DFT results

Formula	Space group	Functional	Result
BaMg3Pt	Pm-3m	r²SCAN	single-crystal elastic constant C11 102 GPa; single-crystal elastic constant C12 17.0 GPa; single-crystal elastic constant C44 13.8 GPa
Ta2Te3S	P-1	r2SCAN+rVV10	single-crystal elastic constant C24 -0.5 GPa; single-crystal elastic constant C25 1.8 GPa; single-crystal elastic constant C26 -4.6 GPa; single-crystal elastic constant C34 -0.2 GPa; single-crystal elastic constant C35 0.1 GPa; single-crystal elastic constant C36 0.3 GPa
Co4Tb2Ba2O11	P2	r2SCAN+U	single-crystal elastic constant C46 -0.8 GPa
CoMn2Se4	C2/m	r²SCAN	single-crystal elastic constant C46 1.0 GPa
Cu2PtO5	C2/c	r²SCAN	single-crystal elastic constant C11 238 GPa; single-crystal elastic constant C12 127 GPa; single-crystal elastic constant C13 136 GPa; single-crystal elastic constant C22 315 GPa; single-crystal elastic constant C23 137 GPa; single-crystal elastic constant C33 311 GPa
Mo2LaO7F	P2/c	r²SCAN	single-crystal elastic constant C11 90.7 GPa; single-crystal elastic constant C12 15.7 GPa; single-crystal elastic constant C13 16.6 GPa; single-crystal elastic constant C22 135 GPa; single-crystal elastic constant C23 76.6 GPa; single-crystal elastic constant C33 178 GPa
InLaTe2	Amm2	r2SCAN+rVV10	single-crystal elastic constant C44 26.7 GPa; single-crystal elastic constant C55 27.3 GPa; single-crystal elastic constant C66 54.5 GPa
ammonium dithiocarbamate (NH4CH2NS2)	Pca21	r2SCAN+rVV10	single-crystal elastic constant C11 23.4 GPa; single-crystal elastic constant C12 10.4 GPa; single-crystal elastic constant C13 12.9 GPa; single-crystal elastic constant C22 23.7 GPa; single-crystal elastic constant C23 9.8 GPa; single-crystal elastic constant C33 33.7 GPa
C10H14LiN5O3	P-1	r2SCAN+rVV10	single-crystal elastic constant C44 3.7 GPa; single-crystal elastic constant C55 3.4 GPa; single-crystal elastic constant C66 3.3 GPa; single-crystal elastic constant C14 1.1 GPa; single-crystal elastic constant C15 0.9 GPa; single-crystal elastic constant C16 -1.3 GPa
Hf5Ru3	P4/mmm	r²SCAN	single-crystal elastic constant C11 338 GPa; single-crystal elastic constant C12 91.6 GPa; single-crystal elastic constant C13 105 GPa; single-crystal elastic constant C33 264 GPa; single-crystal elastic constant C44 82.0 GPa; single-crystal elastic constant C66 71.7 GPa
FeTlSe2	C2/m	r2SCAN+rVV10	single-crystal elastic constant C11 35.2 GPa; single-crystal elastic constant C12 12.4 GPa; single-crystal elastic constant C13 16.8 GPa; single-crystal elastic constant C22 63.2 GPa; single-crystal elastic constant C23 20.9 GPa; single-crystal elastic constant C33 37.4 GPa
PdHg2Rb2Cl8	C2/m	r2SCAN+rVV10	single-crystal elastic constant C46 0.4 GPa
In7PtGeO8	F-43m	r²SCAN	single-crystal elastic constant C11 224 GPa; single-crystal elastic constant C12 75.5 GPa; single-crystal elastic constant C44 42.4 GPa
Sn3MnS6	P21/m	r²SCAN	single-crystal elastic constant C11 85.8 GPa; single-crystal elastic constant C12 36.3 GPa; single-crystal elastic constant C13 29.9 GPa; single-crystal elastic constant C22 114 GPa; single-crystal elastic constant C23 22.0 GPa; single-crystal elastic constant C33 55.2 GPa
Ga2Cu2Y	P4/nmm	r²SCAN	single-crystal elastic constant C11 166 GPa; single-crystal elastic constant C12 56.0 GPa; single-crystal elastic constant C13 91.2 GPa; single-crystal elastic constant C33 139 GPa; single-crystal elastic constant C44 49.0 GPa; single-crystal elastic constant C66 41.0 GPa
AlY4Te3	Cmmm	r2SCAN+rVV10	single-crystal elastic constant C44 20.4 GPa; single-crystal elastic constant C55 67.6 GPa; single-crystal elastic constant C66 24.3 GPa
La2C2Te	C2/c	r²SCAN	single-crystal elastic constant C11 112 GPa; single-crystal elastic constant C12 53.0 GPa; single-crystal elastic constant C13 45.1 GPa; single-crystal elastic constant C22 89.6 GPa; single-crystal elastic constant C23 50.1 GPa; single-crystal elastic constant C33 102 GPa
GaNb4SiC2	P-6m2	r²SCAN	single-crystal elastic constant C11 300 GPa; single-crystal elastic constant C12 114 GPa; single-crystal elastic constant C13 172 GPa; single-crystal elastic constant C33 291 GPa; single-crystal elastic constant C44 165 GPa
Lu6Mn23	Fm-3m	r²SCAN	single-crystal elastic constant C11 156 GPa; single-crystal elastic constant C12 29.8 GPa; single-crystal elastic constant C44 68.8 GPa
Zr4HfSc3N8	R-3m	r²SCAN	single-crystal elastic constant C11 476 GPa; single-crystal elastic constant C12 122 GPa; single-crystal elastic constant C13 139 GPa; single-crystal elastic constant C33 460 GPa; single-crystal elastic constant C44 186 GPa; single-crystal elastic constant C14 -16.3 GPa
SnCuZr	P63mc	r²SCAN	single-crystal elastic constant C11 212 GPa; single-crystal elastic constant C12 80.7 GPa; single-crystal elastic constant C13 69.5 GPa; single-crystal elastic constant C33 157 GPa; single-crystal elastic constant C44 76.6 GPa
Al2GaPd	P21/m	r²SCAN	single-crystal elastic constant C11 90.0 GPa; single-crystal elastic constant C12 79.0 GPa; single-crystal elastic constant C13 92.0 GPa; single-crystal elastic constant C22 162 GPa; single-crystal elastic constant C23 85.3 GPa; single-crystal elastic constant C33 221 GPa
SrC4O4·3H2O	P-1	r2SCAN+rVV10	single-crystal elastic constant C45 0.9 GPa; single-crystal elastic constant C46 2.0 GPa; single-crystal elastic constant C56 2.5 GPa
americium(III) chloride (AmCl3)	P63/m	r²SCAN	single-crystal elastic constant C11 54.8 GPa; single-crystal elastic constant C12 21.1 GPa; single-crystal elastic constant C13 34.2 GPa; single-crystal elastic constant C33 73.2 GPa; single-crystal elastic constant C44 29.4 GPa
GaZnDy	P63/mmc	r²SCAN	single-crystal elastic constant C11 189 GPa; single-crystal elastic constant C12 42.8 GPa; single-crystal elastic constant C13 48.7 GPa; single-crystal elastic constant C33 106 GPa; single-crystal elastic constant C44 71.4 GPa
EuSeO3Cl	Pnma	r²SCAN	single-crystal elastic constant C44 14.6 GPa; single-crystal elastic constant C55 30.3 GPa; single-crystal elastic constant C66 3.1 GPa
AgYP2S6	P-31c	r2SCAN+rVV10	single-crystal elastic constant C11 76.9 GPa; single-crystal elastic constant C12 34.4 GPa; single-crystal elastic constant C13 9.9 GPa; single-crystal elastic constant C33 29.6 GPa; single-crystal elastic constant C44 9.4 GPa; single-crystal elastic constant C15 -3.2 GPa
BiAgSbS4	Imma	r2SCAN+rVV10	single-crystal elastic constant C44 18.2 GPa; single-crystal elastic constant C55 18.7 GPa; single-crystal elastic constant C66 8.8 GPa
Al5ZnTi4	P4/m	r²SCAN	single-crystal elastic constant C16 -7.1 GPa
C6H3N2SBr	P-1	r2SCAN+rVV10	single-crystal elastic constant C11 16.5 GPa; single-crystal elastic constant C12 7.4 GPa; single-crystal elastic constant C13 7.2 GPa; single-crystal elastic constant C22 26.0 GPa; single-crystal elastic constant C23 5.9 GPa; single-crystal elastic constant C33 31.2 GPa
AgGeSiP3	Cm	r²SCAN	single-crystal elastic constant C44 46.1 GPa; single-crystal elastic constant C55 50.0 GPa; single-crystal elastic constant C66 26.8 GPa; single-crystal elastic constant C15 1.1 GPa; single-crystal elastic constant C25 -10.6 GPa; single-crystal elastic constant C35 15.0 GPa
Mo4V3Nb	P4/mmm	r²SCAN	single-crystal elastic constant C11 321 GPa; single-crystal elastic constant C12 226 GPa; single-crystal elastic constant C13 152 GPa; single-crystal elastic constant C33 397 GPa; single-crystal elastic constant C44 45.7 GPa; single-crystal elastic constant C66 120 GPa